Simulation summary

Mg3Nb2O8 (space group #12), at 300 K by DFT-r2SCAN → lattice thermal conductivity (a) 11 W/(m K), lattice thermal conductivity (b) 11 W/(m K), lattice thermal conductivity (c) 10 W/(m K)
MnInO3 (space group #185), at 600 K by r2SCAN+U → lattice thermal conductivity (a) 2.8 W/(m K), lattice thermal conductivity (b) 2.8 W/(m K), lattice thermal conductivity (c) 3.7 W/(m K)
MgAl2Se4 (space group #121), at 300 K by r2SCAN+rVV10 → lattice thermal conductivity (a) 15 W/(m K), lattice thermal conductivity (b) 15 W/(m K), lattice thermal conductivity (c) 7.1 W/(m K)
K2Ge(IO3)6 (space group #148), at 300 K by DFT-r2SCAN → lattice thermal conductivity 1.6 W/(m K), isotopically pure lattice thermal conductivity 1.6 W/(m K), lattice thermal conductivity in 100 nm grains 1.3 W/(m K), lattice thermal diffusivity 0.75 mm²/s, isochoric heat capacity 2.12 MJ/(m³ K), heat capacity weighted anharmonic linewidth percent of frequency 2.6
MgHgSi2P4 (space group #82), at 600 K by DFT-r2SCAN → lattice thermal conductivity 3.1 W/(m K), isotopically pure lattice thermal conductivity 3.1 W/(m K), lattice thermal conductivity in 100 nm grains 1.9 W/(m K), lattice thermal diffusivity 1.6 mm²/s, isochoric heat capacity 1.89 MJ/(m³ K), heat capacity weighted anharmonic linewidth percent of frequency 2.7
RbKCa2Sb2 (space group #99), at 300 K by r2SCAN+rVV10 → lattice thermal conductivity (a) 1.5 W/(m K), lattice thermal conductivity (b) 1.5 W/(m K), lattice thermal conductivity (c) 0.76 W/(m K)
BaCaAs2 (space group #187), at 600 K by r2SCAN+rVV10 → lattice thermal conductivity 2.1 W/(m K), isotopically pure lattice thermal conductivity 2.1 W/(m K), lattice thermal conductivity in 100 nm grains 1.7 W/(m K), lattice thermal diffusivity 1.6 mm²/s, isochoric heat capacity 1.32 MJ/(m³ K), heat capacity weighted anharmonic linewidth percent of frequency 4.6
GaAlSe3 (space group #9), at 600 K by r2SCAN+rVV10 → lattice thermal conductivity 2.9 W/(m K), isotopically pure lattice thermal conductivity 2.9 W/(m K), lattice thermal conductivity in 100 nm grains 1.9 W/(m K), lattice thermal diffusivity 1.8 mm²/s, isochoric heat capacity 1.64 MJ/(m³ K), heat capacity weighted anharmonic linewidth percent of frequency 2.2
YBiSe3 (space group P21/m), at 600 K by r2SCAN+rVV10 → lattice thermal conductivity 0.90 W/(m K), isotopically pure lattice thermal conductivity 0.90 W/(m K), lattice thermal conductivity in 100 nm grains 0.72 W/(m K), lattice thermal diffusivity 0.66 mm²/s, isochoric heat capacity 1.37 MJ/(m³ K), heat capacity weighted anharmonic linewidth percent of frequency 5.2
In2TeSe2 (space group #109), at 600 K by r2SCAN+rVV10 → lattice thermal conductivity (a) 0.58 W/(m K), lattice thermal conductivity (b) 0.58 W/(m K), lattice thermal conductivity (c) 0.56 W/(m K)
Sr2ZnCoO2Se2 (space group #156), at 600 K by DFT-r2SCAN → lattice thermal conductivity (a) 3.1 W/(m K), lattice thermal conductivity (b) 3.1 W/(m K), lattice thermal conductivity (c) 1.5 W/(m K)
Nd2O2(CN2) (space group #164), at 300 K by DFT-r2SCAN → lattice thermal conductivity 9.1 W/(m K), isotopically pure lattice thermal conductivity 9.3 W/(m K), lattice thermal conductivity in 100 nm grains 6.4 W/(m K), lattice thermal diffusivity 4.7 mm²/s, isochoric heat capacity 1.96 MJ/(m³ K), heat capacity weighted anharmonic linewidth percent of frequency 2.6